| Compound | Space group | Theory | Remark | Result |
|---|---|---|---|---|
| YbCdSn | P-62m | r²SCAN with spin–orbit coupling | The undoped crystal's own electrons and holes change the coefficient by 10 μV/K or more up to 10²¹ per cm³ at 300 K, up to 10²¹ at 600 K and up to 10²¹ at 900 K, and the second set's often at heavier doping and lower temperature too. Those values, of which some even have their sign reversed, hang on the overlap, and on giving electrons and holes the same relaxation time. r2SCAN can close a real gap | 300 K intrinsic carrier concentration 2.3e+20 per cm³; 600 K intrinsic carrier concentration 1.1e+21 per cm³; 900 K intrinsic carrier concentration 2.1e+21 per cm³ |
| beta-silver aluminium oxide | - | r²SCAN with spin–orbit coupling | The undoped crystal's own electrons and holes change the coefficient by 10 μV/K or more up to 10¹⁸ per cm³ at 900 K, and the second set's often at heavier doping and lower temperature too. Those values hang on the gap, and on giving electrons and holes the same relaxation time. r2SCAN usually makes a gap too narrow. HSE06 gives these bands a gap of 2.35 eV | 900 K intrinsic carrier concentration 1.1e+17 per cm³ |
| C7H9N2NaO6 | P-1 | r²SCAN with spin–orbit coupling | The undoped crystal's own electrons and holes change the coefficient by 10 μV/K or more up to 10¹⁸ per cm³ at 900 K, and the second set's often at heavier doping and lower temperature too. Those values hang on the gap, and on giving electrons and holes the same relaxation time. r2SCAN usually makes a gap too narrow. HSE06 gives these bands a gap of 2.17 eV; The holes are so heavy that they may hop rather than move in bands, which the calculation assumes | 900 K intrinsic carrier concentration 2.6e+17 per cm³ |
| SrLaAsTe | R3m | HSE06 with spin–orbit coupling | - | 600 K intrinsic carrier concentration 8.1e+14 per cm³; 900 K intrinsic carrier concentration 6.4e+16 per cm³ |
| Hg2Cd2ZnSe5 | I-4m2 | r²SCAN with spin–orbit coupling | The undoped crystal's own electrons and holes change the coefficient by 10 μV/K or more up to 10¹⁹ per cm³ at 600 K and up to 10²⁰ at 900 K, and the second set's often at heavier doping and lower temperature too. Those values, of which some even have their sign reversed, hang on the gap, and on giving electrons and holes the same relaxation time. r2SCAN usually makes a gap too narrow. HSE06 gives these bands a gap of 0.68 eV | 300 K intrinsic carrier concentration 1.8e+16 per cm³; 600 K intrinsic carrier concentration 6.7e+17 per cm³; 900 K intrinsic carrier concentration 3.1e+18 per cm³ |
| LaMgGa | P-62m | HSE06 with spin–orbit coupling | - | 300 K intrinsic carrier concentration 1.1e+20 per cm³; 600 K intrinsic carrier concentration 1.7e+20 per cm³; 900 K intrinsic carrier concentration 2.9e+20 per cm³ |
| CuP$_{10}$ | P-1 | HSE06 with spin–orbit coupling | - | 900 K intrinsic carrier concentration 9.3e+15 per cm³ |
| Cu$_{2}$O$_{3}$ (copper sesquioxide) | Fdd2 | r²SCAN with spin–orbit coupling | The undoped crystal's own electrons and holes change the coefficient by 10 μV/K or more up to 10¹⁸ per cm³ at 300 K, up to 10²⁰ at 600 K and up to 10²¹ at 900 K, and the second set's often at heavier doping and lower temperature too. Those values, of which some even have their sign reversed, hang on the gap, and on giving electrons and holes the same relaxation time. r2SCAN usually makes a gap too narrow. HSE06 gives these bands a gap of 1.52 eV; The holes are so heavy that they may hop rather than move in bands, which the calculation assumes | 300 K intrinsic carrier concentration 1.9e+17 per cm³; 600 K intrinsic carrier concentration 2.8e+19 per cm³; 900 K intrinsic carrier concentration 1.8e+20 per cm³ |
| Sn$_{5}$Se$_{7}$ | C2/m | HSE06 with spin–orbit coupling | - | 300 K intrinsic carrier concentration 1.7e+20 per cm³; 600 K intrinsic carrier concentration 2.3e+20 per cm³; 900 K intrinsic carrier concentration 3.3e+20 per cm³ |
| Ba$_{4}$Au$_{2}$AsP | P2/m | r²SCAN with spin–orbit coupling | The undoped crystal's own electrons and holes change the coefficient by 10 μV/K or more up to 10¹⁹ per cm³ at 600 K and up to 10²⁰ at 900 K, and the second set's often at heavier doping and lower temperature too. Those values, of which some even have their sign reversed, hang on the gap, and on giving electrons and holes the same relaxation time. r2SCAN usually makes a gap too narrow. HSE06 gives these bands a gap of 0.93 eV | 600 K intrinsic carrier concentration 3.3e+17 per cm³; 900 K intrinsic carrier concentration 6.4e+18 per cm³ |
| La$_{2}$ZnSnS$_{5}$ | Cmc2$_{1}$ | HSE06 with spin–orbit coupling | - | 600 K intrinsic carrier concentration 2.4e+15 per cm³; 900 K intrinsic carrier concentration 1.7e+17 per cm³ |
| Ag$_{2}$InBS$_{4}$ | I-4 | r²SCAN with spin–orbit coupling | - | 900 K intrinsic carrier concentration 8.3e+15 per cm³ |
| MoNiP8 | P-31c | r²SCAN with spin–orbit coupling | The undoped crystal's own electrons and holes change the coefficient by 10 μV/K or more up to 10²¹ per cm³ at 300 K, up to 10²¹ at 600 K and up to 10²¹ at 900 K, and the second set's often at heavier doping and lower temperature too. Those values hang on the overlap, and on giving electrons and holes the same relaxation time. r2SCAN can close a real gap. HSE06 gives these bands no gap | 300 K intrinsic carrier concentration 2.5e+20 per cm³; 600 K intrinsic carrier concentration 4e+20 per cm³; 900 K intrinsic carrier concentration 6.2e+20 per cm³ |
| L12 LuAl$_{3}$ | - | r²SCAN with spin–orbit coupling | The undoped crystal's own electrons and holes change the coefficient by 10 μV/K or more up to 10²¹ per cm³ at 300 K, up to 10²¹ at 600 K and up to 10²¹ at 900 K, and the second set's often at heavier doping and lower temperature too. Those values, of which some even have their sign reversed, hang on the overlap, and on giving electrons and holes the same relaxation time. r2SCAN can close a real gap. HSE06 gives these bands no gap | 300 K intrinsic carrier concentration 5.8e+21 per cm³; 600 K intrinsic carrier concentration 5.8e+21 per cm³; 900 K intrinsic carrier concentration 5.8e+21 per cm³ |
| YWB$_{4}$ | Pbam | HSE06 with spin–orbit coupling | - | 300 K intrinsic carrier concentration 8.8e+15 per cm³; 600 K intrinsic carrier concentration 2e+18 per cm³; 900 K intrinsic carrier concentration 1.7e+19 per cm³ |
| Cu$_{2}$ZnSnTe$_{2}$Se$_{2}$ | C2 | HSE06 with spin–orbit coupling | - | 300 K intrinsic carrier concentration 2e+14 per cm³; 600 K intrinsic carrier concentration 1.2e+17 per cm³; 900 K intrinsic carrier concentration 1.6e+18 per cm³ |
| Ag$_{2}$As$_{3}$ | C2/m | HSE06 with spin–orbit coupling | - | 600 K intrinsic carrier concentration 7.2e+16 per cm³; 900 K intrinsic carrier concentration 1.5e+18 per cm³ |
| La$_{3}$BO$_{3}$N$_{2}$ | Pnma | r²SCAN with spin–orbit coupling | - | 900 K intrinsic carrier concentration 1.2e+16 per cm³ |
| AgHg$_{2}$InS$_{4}$ | Cm | r²SCAN with spin–orbit coupling | The undoped crystal's own electrons and holes change the coefficient by 10 μV/K or more up to 10¹⁹ per cm³ at 300 K, up to 10²⁰ at 600 K and up to 10²⁰ at 900 K, and the second set's often at heavier doping and lower temperature too. Those values, of which some even have their sign reversed, hang on the gap, and on giving electrons and holes the same relaxation time. r2SCAN usually makes a gap too narrow. HSE06 gives these bands a gap of 0.68 eV | 300 K intrinsic carrier concentration 7.1e+17 per cm³; 600 K intrinsic carrier concentration 4.7e+18 per cm³; 900 K intrinsic carrier concentration 1.3e+19 per cm³ |
| In2Te5(I) | Cc | HSE06 with spin–orbit coupling | - | 600 K intrinsic carrier concentration 5.2e+14 per cm³; 900 K intrinsic carrier concentration 6.1e+16 per cm³ |
| Bi$_{3}$AsS$_{6}$ | P2$_{1}$/m | r²SCAN with spin–orbit coupling | The undoped crystal's own electrons and holes change the coefficient by 10 μV/K or more up to 10¹⁸ per cm³ at 600 K and up to 10²⁰ at 900 K, and the second set's often at heavier doping and lower temperature too. Those values, of which some even have their sign reversed, hang on the gap, and on giving electrons and holes the same relaxation time. r2SCAN usually makes a gap too narrow. HSE06 gives these bands a gap of 0.95 eV | 600 K intrinsic carrier concentration 3.8e+17 per cm³; 900 K intrinsic carrier concentration 5e+18 per cm³ |
| monoclinic silicon monoarsenide | C2/m | r²SCAN with spin–orbit coupling | The undoped crystal's own electrons and holes change the coefficient by 10 μV/K or more up to 10¹⁸ per cm³ at 900 K, and the second set's often at heavier doping and lower temperature too. Those values hang on the gap, and on giving electrons and holes the same relaxation time. r2SCAN usually makes a gap too narrow. HSE06 gives these bands a gap of 1.51 eV | 600 K intrinsic carrier concentration 9.7e+14 per cm³; 900 K intrinsic carrier concentration 8.8e+16 per cm³ |
| BaCd$_{2}$Ge$_{2}$ | I4/mmm | r²SCAN with spin–orbit coupling | The undoped crystal's own electrons and holes change the coefficient by 10 μV/K or more up to 10²¹ per cm³ at 300 K, up to 10²¹ at 600 K and up to 10²¹ at 900 K, and the second set's often at heavier doping and lower temperature too. Those values, of which some even have their sign reversed, hang on the overlap, and on giving electrons and holes the same relaxation time. r2SCAN can close a real gap | 300 K intrinsic carrier concentration 6.3e+20 per cm³; 600 K intrinsic carrier concentration 6.9e+20 per cm³; 900 K intrinsic carrier concentration 8e+20 per cm³ |
| Y$_{2}$Se$_{3}$ (diyttrium triselenide) | C2/m | r²SCAN with spin–orbit coupling | - | 900 K intrinsic carrier concentration 9.7e+15 per cm³ |
| Sr3AlSb3 | Cmce | HSE06 with spin–orbit coupling | - | 600 K intrinsic carrier concentration 1.1e+16 per cm³; 900 K intrinsic carrier concentration 3.6e+17 per cm³ |
| rhombohedral BaBiO3 | R-3 | HSE06 with spin–orbit coupling | - | 600 K intrinsic carrier concentration 2e+17 per cm³; 900 K intrinsic carrier concentration 2.8e+18 per cm³ |
| covellite CuS | P63/mmc | HSE06 with spin–orbit coupling | - | 300 K intrinsic carrier concentration 6.9e+21 per cm³; 600 K intrinsic carrier concentration 6.9e+21 per cm³; 900 K intrinsic carrier concentration 6.9e+21 per cm³ |
| BaSe$_{3}$ (barium triselenide) | P-42$_{1}$m | r²SCAN with spin–orbit coupling | The undoped crystal's own electrons and holes change the coefficient by 10 μV/K or more up to 10¹⁸ per cm³ at 900 K, and the second set's often at heavier doping and lower temperature too. Those values hang on the gap, and on giving electrons and holes the same relaxation time. r2SCAN usually makes a gap too narrow. HSE06 gives these bands a gap of 1.85 eV | 900 K intrinsic carrier concentration 9.1e+16 per cm³ |
| ScAs$_{3}$S$_{6}$ | P2$_{1}$/m | HSE06 with spin–orbit coupling | - | 600 K intrinsic carrier concentration 6.4e+14 per cm³; 900 K intrinsic carrier concentration 6.2e+16 per cm³ |
| CuScTe2 | C2/m | r²SCAN with spin–orbit coupling | The undoped crystal's own electrons and holes change the coefficient by 10 μV/K or more up to 10¹⁸ per cm³ at 300 K, up to 10¹⁹ at 600 K and up to 10²⁰ at 900 K, and the second set's often at heavier doping and lower temperature too. Those values hang on the gap, and on giving electrons and holes the same relaxation time. r2SCAN usually makes a gap too narrow. HSE06 gives these bands a gap of 0.48 eV | 300 K intrinsic carrier concentration 1.6e+18 per cm³; 600 K intrinsic carrier concentration 1.6e+19 per cm³; 900 K intrinsic carrier concentration 4.8e+19 per cm³ |
| TiNiGe | Pnma | HSE06 with spin–orbit coupling | - | 300 K intrinsic carrier concentration 1.3e+20 per cm³; 600 K intrinsic carrier concentration 2.1e+20 per cm³; 900 K intrinsic carrier concentration 3.7e+20 per cm³ |
| MgCd7O8 | P3m1 | r²SCAN with spin–orbit coupling | The undoped crystal's own electrons and holes change the coefficient by 10 μV/K or more up to 10¹⁹ per cm³ at 600 K and up to 10²⁰ at 900 K, and the second set's often at heavier doping and lower temperature too. Those values, of which some even have their sign reversed, hang on the gap, and on giving electrons and holes the same relaxation time. r2SCAN usually makes a gap too narrow. HSE06 gives these bands a gap of 1.45 eV | 300 K intrinsic carrier concentration 7.9e+14 per cm³; 600 K intrinsic carrier concentration 3.2e+17 per cm³; 900 K intrinsic carrier concentration 3.2e+18 per cm³ |